Calculations on the In-Li pair (In$_{Hf}$–Li$_{i}$) in monoclinic HfO$_{2}$ (P2$_{1}$/c, #14) with DFT-HSE06 yield a complex binding energy (energy cost of separating the pair) for Fermi energy at mid-gap of 0.52 eV and a complex binding energy (energy cost of separating the pair) for neutral defects of 5.37 eV.
Calculations on Ca on Zr's site next to Ta on Zr's site in monoclinic ZrO2 (P21/c) with DFT-r2SCAN (remark: the host may rearrange around Ca_Zr–Ta_Zr(+1); the host may rearrange around Ca_Zr(0)) yield a complex binding energy (energy cost of separating the pair) for Ca$_{Zr}^{0}$ + Ta$_{Zr}^{1+}$ ⇌ (Ca$_{Zr}$–Ta$_{Zr}$)$^{1+}$ of 0.19 eV.